Simulation summary

We ran binary-encounter-Bethe (BEB) theory on Hartree-Fock orbitals with an ωB97M-V threshold on gaseous RuCpEt(CO)2 (name: dicarbonyl(cyclopentadienyl)(ethyl)ruthenium) (remark: not checked against measurements; Hartree-Fock's electronic state may differ from DFT's) and found that its electron collisional ionisation rate coefficient in a Maxwellian plasma with kT_e = 2 eV is 7.6e-16 m³/s, its electron collisional ionisation rate coefficient in a Maxwellian plasma with kT_e = 3 eV is 5.3e-15 m³/s, its electron collisional ionisation rate coefficient in a Maxwellian plasma with kT_e = 5 eV is 3.2e-14 m³/s and its electron collisional ionisation rate coefficient in a Maxwellian plasma with kT_e = 10 eV is 1.7e-13 m³/s. When the capture of a free electron by vapor-phase AlCl2(NSi2H6) with dissociation to AlCl2⁻ + NSi2H6 is calculated with r2SCAN-D4//ωB97X-D3(BJ) (remark: not checked against measurements), the minimum energy thermochemically required for the reaction at 0 K is 2.39 eV. We ran RPBE on DB_Si (Ge2O back-bond configuration) near the Si0.75Ge0.25(001)/SiO2/HfO2 interface (Si0.75Ge0.25 at the in-plane lattice constant of Si) (0.4 Å into the Si0.75Ge0.25 from interface 4, the lower (001) face of Si0.75Ge0.25 against SiO2, total charge 0, reaction: Si-H + NH3 → Si-NH2 + H2) (remark: one path at one site in one model; not checked against measurements) and found that its Ea,fwd is 2.55 eV. We ran RPBE ΔSCF on r2SCAN+rVV10 geometries on a surface Co atom (bonded to H and 7 Si; 0.5 Å below the adsorbate-free surface's top heavy atom) beside reacted HI (split into I (on Co and Si) and H (on Co)) on clean CoSi2(111) surface with Si–Co–Si trilayer termination (θ = 0.91 nm⁻²) (remark: its lab check passed, but had no case like this; other products may be lower) and found that its EB(Co 2p3/2) − EB(substrate Co 2p3/2) is -0.05 eV. When CH2CHCH(ads) → CHCHCH(ads) + H(ads) on hexagonal MoSi2(10-11) (Si termination) is calculated with rev-vdW-DF2, the TS C···H distance (bond cleavage) is 1.61 angstrom, the rigid-slab imaginary frequency at the first-order saddle point, given as a positive number is 603 cm-1, the q_ads(TS), net Bader charge is -1.89 e and the E_ZPE(TS) − E_ZPE(IS) is -0.14 eV. We ran r2SCAN on r2SCAN+rVV10 geometries on an N atom (in C9H24HfN3; bonded to 2 C and Hf; one of 3 alike) of the adsorbed product of the step Si-H* + Hf(NEtMe)4 → Si-Hf(NEtMe)3* + HNEtMe on Si(100)-(2×1) with two H atoms per dimer, one at each end (θ = 0.85 nm⁻²) (remark: the product may have lower forms) and found that its N Bader charge (ground state) is -1.29 e, its QTAIM charge of N in the presence of the core hole, including the hole's charge is -1.20 e, its Bader electrons gained by the adsorbate upon core-hole creation (overestimates the charge transfer) is 0.20 and its max–min spread in initial-state N 1s chemical shifts among like atoms is 0.07 eV. When an O atom (bonded to 1 In and 3 Zn; 3.69 Å from the defect) at interstitial H (charge +1; as a hydroxyl; nearest metals Zn at 2.3 Å, Zn at 2.3 Å, Zn at 2.7 Å, Zn at 2.7 Å and Ga at 2.8 Å) in amorphous In-Ga-Zn oxide (In:Ga:Zn = 2:1:3) is calculated with HSE06 on r2SCAN geometries (remark: such values missed their lab check; a learned potential made the glass), the ¹⁷O NMR quadrupolar coupling parameter C_Q is 4.90 MHz. We ran r2SCAN+rVV10 on polar orthorhombic (Pca21) Hf0.5Zr0.5O2 with Te on 3.12% of the cation sites (zero stress, single Zr16Hf15TeO64 SQS, homogeneous polarization switching via Pbcm, O ions crossing the cation planes) and found that its transition-state cell volume normalised by the number of cation sites is 32.94 Å^3 and its computed energy gap (at the transition state) is 3.76 eV. We ran HSE on wurtzite-type AlN with gadolinium substituted on 4.17% of the cation sites (fully relaxed Al46Gd2N48 supercell, one special quasi-random structure) (remark: the same calculation in r2SCAN+rVV10 missed its lab check) and found that its kt2 (electromechanical coupling) is 7.5 %. When an O atom (bonded to 2 Ga and 2 Zn at 1.89 to 2.19 Å) in In-Ga-Zn oxide (amorphous, 1:3:2 metal atomic ratio) (quenched, defect-free, sample ID 5) is calculated with r²SCAN (remark: such values missed their lab check; a learned potential made the glass; the sign means little, as η is near 1), the ¹⁷O NMR quadrupolar coupling parameter C_Q is -1.63 MHz and the EFG asymmetry parameter η is 0.95. We ran r²SCAN on the 84 O atoms in In-Ga-Zn oxide (amorphous, 1:1:4 metal atomic ratio) (quenched, defect-free, sample ID 4) (remark: not checked against measurements; a learned potential made the glass) and found that its average initial-state O 1s binding energy shift of the 7 atoms coordinated by 1 In, 1 Ga and 1 Zn relative to the overall O average is -0.21 eV, its average initial-state O 1s binding energy shift of the 7 atoms coordinated by 1 In, 1 Ga and 2 Zn relative to the overall O average is 0.26 eV, its mean initial-state 1s binding energy of the 16 O atoms bound to 1 In and 3 Zn minus that of all O atoms is -0.06 eV and its average initial-state O 1s binding energy shift of the 12 atoms coordinated by 4 Zn, relative to the average over all O atoms is -0.13 eV. We ran r²SCAN on a free-standing (111) nanofilm (thickness 0.67 nm) of Ta (tantalum) [#229] (7 atomic layers thick, [10-1] transport direction, T = 300 K) (remark: not checked against measurements; magnetic here, unlike the bulk, perhaps spuriously; functionals differ widely on its moments) and found that its ballistic Landauer conductance per width is 3.99 G₀/nm, its Sharvin conductance per unit area is 0.462 ×10¹⁵ S/m², its area-normalized ballistic conductance relative to bulk is 0.272, its conductivity normalised by its bulk value at the same constant τ is 0.160 and its majority-spin ballistic conductance fraction G_maj/(G_maj + G_min) is 51 %. When an Y-for-Ta substitution in B-tantalum pentoxide [#15] is calculated with HSE (remark: a further charge may be stable), the highest thermodynamically stable charge state is 0.00 e and the lowest thermodynamically stable charge state is -2 e. When a Si dangling bond (backed by three Si, a centre of the Pb family) near the interface of SiO2/Si(001) (model 2) (1.2 Å into the Si from interface 2, total charge 0, reaction: Si-H + H′2 → Si-H′ + HH′) is calculated with HSE (remark: one path at one site in one model; this method missed its lab check), the reverse barrier is 2.51 eV. When the (116)[1-10] symmetric tilt grain boundary in WSi2 with the C11b structure is calculated with r²SCAN (remark: not checked against measurements), the separation work is 4.26 J/m². When ion-pair production in the gas phase (e + SnF(NH2)2 → Sn(NH2)2⁺ + F⁻ + e) is calculated with r2SCAN-D4//ωB97X-D3(BJ) (remark: not checked against measurements), the minimum energy thermochemically required for the reaction at 0 K is 8.38 eV. When the gas-phase reaction Zn(C2H5)Br → ZnHBr + C2H4 is calculated with transition-state theory on PBE0-D3(BJ) with Lindemann falloff (remark: the same calculation in ωB97M-V missed its lab check on main-group rates), the log10 k (s⁻¹) at 300 °C in 100 Pa N2 is -6.5. We ran r2SCAN+rVV10 on atomic O adsorbed on the clean GaP(110) surface (θ = 0.80 nm⁻²) (remark: a bond of the surface opens) and found that its Q_Bader(adsorbate), net is -1.46 e, its adsorption-induced change in vacuum level, ΔE_vac is -0.04 eV and its unsigned net spin moment of the adsorbate by Hirshfeld population analysis is 0.00 Bohr magnetons. When V_O with added S near the a-Al2O3/a-InGaZnO4 interface (at a depth of 5.1 Å in amorphous Al2O3 from interface 1) is calculated with HSE (remark: one site in one model; shallow levels aren't counted; includes a wider rearrangement of the stack), the stable charge state q at EF = EV (amorphous InGaZnO4) is 4 e and the stable charge state with the Fermi level at the conduction band minimum of a-InGaZnO4 is 0.00 e. When D019 MoRh3 (at the r2SCAN equilibrium geometry) is calculated with r2SCAN+SOC, the areal ballistic conductance for transport normal to the (0001) plane is 0.844 ×10¹⁵ S/m², the areal ballistic conductance for transport normal to the (10-10) plane is 0.741 ×10¹⁵ S/m², the areal ballistic conductance for transport normal to the (11-20) plane is 0.745 ×10¹⁵ S/m² and the areal ballistic conductance for transport normal to the (10-11) plane is 0.868 ×10¹⁵ S/m². We ran HSE on a substitutional fluorine impurity (F_O) in an amorphous oxide of In and Zn in the atomic ratio 1:3 (fourfold oxygen site, bonds of 2.08, 2.11 and 2.35 Å to In and 2.15 Å to Zn before defect formation) (remark: a learned potential made the glass; not checked against measurements; one site in one model; in a larger cell the conduction band may take its electrons) and found that its (+/-) CTL below the CBM is -1.77 eV. When the reaction Ru(CH2CHCH2)* + H* → Ru* + CH3CHCH2* on Ru(0001) is calculated with harmonic transition-state theory on r2SCAN+rVV10//rev-vdW-DF2 (remark: the same calculation in rev-vdW-DF2 missed its lab check on barriers; the saddle is only one stage's, and another may be higher; DFT didn't follow the whole path), the 200 °C forward rate constant per site at unit coverages, log10(k/s⁻¹) is -0.5, the 300 °C forward rate constant per site at unit coverages, log10(k/s⁻¹) is 1.7, the 400 °C forward rate constant per site at unit coverages, log10(k/s⁻¹) is 3.2 and the log10 of the site-normalized backward rate constant in s⁻¹ at unit coverages, 300 °C is 5.5. We ran PBE0-D3(BJ)//ωB97X-D3(BJ) on the gas-phase ion-pair formation e⁻ + ZnF(acac) → ZnF⁻ + acac⁺ (rearranged) + e⁻ (acac: acetylacetonato) (remark: not checked against measurements) and found that its minimum energy thermochemically required for the reaction at 0 K is 10.47 eV. We ran ωB97M-V/C-PCM//B3LYP-D4 on aqueous Si–N cleavage of the Si(NHSiH3)2F-NHSiH3 cluster model of SiN_x with water as the reactant and NH3 as the promoter (associative pathway, 3 additional explicit waters, etchant concentration 1 mol/L) (remark: this method missed its lab check) and found that its Gibbs energy ΔG of the post-reactive complex relative to the reactants at infinite separation (25 °C) is 2.0 kJ/mol.